Simulation summary

CoMn2Ni (P4/mmm), (110) surface plane, 6.1 Å film; PBEsol; mean distance to the nearest neighbour 2.397 Å; distance between the film's outermost nuclei 4.082 Å; shortest distance between two atoms 2.317 Å
AlNbO4 (Cmmm), (010) surface, 13.2 Å film; PBE; mean distance to the nearest neighbour 1.916 Å; distance between the film's outermost nuclei 12.59 Å; shortest distance between two atoms 1.853 Å
Fe, (111) film, about 8 Å thick, with Ru for the outermost Fe; PBEsol; mean distance to the nearest neighbour 2.407 Å; height between the outermost atoms 6.233 Å; distance from a replaced site to the nearest atom of the rest of the film 2.502 Å
S3Se2TeW3 (Cm), sheet, 2 layers; r²SCAN+D3(BJ); mean distance to the nearest neighbour 2.474 Å; height between the outermost atoms 10.03 Å; mean spacing of the layers 6.580 Å
TiTaAlC (P63mc), (11-20) surface, 6.1 Å film; PBE; mean distance to the nearest neighbour 2.232 Å; distance between the film's outermost nuclei 4.624 Å; shortest distance between two atoms 2.017 Å
TaAs2 (C2/m), (110) surface, 12.5 Å film; PBEsol; mean distance to the nearest neighbour 2.591 Å; distance between the film's outermost nuclei 11.62 Å; shortest distance between two atoms 2.437 Å
CdNiO2 (P3m1), (11-20) surface plane, 4.9 Å film; LDA; mean distance to the nearest neighbour 1.887 Å; distance between the film's outermost nuclei 3.454 Å; shortest distance between two atoms 1.786 Å
B2 NiAl (Pm-3m), (110) surface, 12.1 Å film; PBEsol; mean distance to the nearest neighbour 2.446 Å; distance between the film's outermost nuclei 10.29 Å; shortest distance between two atoms 2.386 Å
vacancy-ordered double perovskite Cl6Cs2Sn (Fm-3m), (110) surface plane, 11.0 Å film; r²SCAN; mean distance to the nearest neighbour 2.709 Å; distance between the film's outermost nuclei 10.80 Å; shortest distance between two atoms 2.424 Å
ClINi (R3m), sheet, 1 layer; rev-vdW-DF2; mean distance to the nearest neighbour 2.533 Å; height between the outermost atoms 2.817 Å; lattice constant a 3.709 Å
KLi2PS4 (I-42m), (100) surface plane, 13.0 Å film; PBE; mean distance to the nearest neighbour 2.304 Å; distance between the film's outermost nuclei 12.26 Å; shortest distance between two atoms 2.033 Å
HfCu (Pm-3m), (110) surface, 6.8 Å film; PBEsol; mean distance to the nearest neighbour 2.710 Å; distance between the film's outermost nuclei 4.486 Å; shortest distance between two atoms 2.667 Å
GaIn2NSb2 (I-4m2), (100) surface plane, 4.1 Å film; PBEsol; mean distance to the nearest neighbour 2.345 Å; distance between the film's outermost nuclei 4.453 Å; shortest distance between two atoms 2.044 Å
AuCuSn2 (Pnnm), (001) surface plane, 4.4 Å film; PBE; mean distance to the nearest neighbour 2.687 Å; distance between the film's outermost nuclei 2.459 Å; shortest distance between two atoms 2.672 Å
PtSiZr (Pnma), (010) surface plane, 3.9 Å film; PBE; mean distance to the nearest neighbour 2.577 Å; distance between the film's outermost nuclei 2.393 Å; shortest distance between two atoms 2.497 Å
Ge2W (I4/mmm), (101) surface plane, 9.3 Å film; PBE; mean distance to the nearest neighbour 2.659 Å; distance between the film's outermost nuclei 8.243 Å; shortest distance between two atoms 2.633 Å
CoF4Li (P21/c), (010) surface plane, 7.2 Å film; r²SCAN (remark: not the ground state); mean distance to the nearest neighbour 1.835 Å; distance between the film's outermost nuclei 6.545 Å; shortest distance between two atoms 1.771 Å
In4AlSb5 (Cm), (010) surface, 9.1 Å film; r²SCAN; mean distance to the nearest neighbour 2.762 Å; distance between the film's outermost nuclei 7.587 Å; shortest distance between two atoms 2.652 Å
C3Nb2Ti (Immm), (010) surface plane, 6.7 Å film; PBE; mean distance to the nearest neighbour 2.147 Å; distance between the film's outermost nuclei 4.515 Å; shortest distance between two atoms 2.079 Å
face-centered cubic Au, (001) surface plane, 6.1 Å film; PBEsol; mean distance to the nearest neighbour 2.859 Å; distance between the film's outermost nuclei 4.008 Å; shortest distance between two atoms 2.859 Å
cubic Si2Sr, (001) surface plane, 6.5 Å film; PBEsol; mean distance to the nearest neighbour 2.607 Å; distance between the film's outermost nuclei 5.109 Å; shortest distance between two atoms 2.328 Å
zinc-blende GaP (F-43m), (110) surface, 3.8 Å film; PBEsol; mean distance to the nearest neighbour 2.285 Å; distance between the film's outermost nuclei 2.336 Å; shortest distance between two atoms 2.285 Å
AlFeLa2O6 (R-3), (11-20) surface plane, 8.3 Å film; PBE (remark: not the ground state); mean distance to the nearest neighbour 1.992 Å; distance between the film's outermost nuclei 7.525 Å; shortest distance between two atoms 1.827 Å
alpha-quartz O2Si (P3121), (0001) surface plane, 9.2 Å film; PBE; mean distance to the nearest neighbour 1.596 Å; distance between the film's outermost nuclei 8.402 Å; shortest distance between two atoms 1.523 Å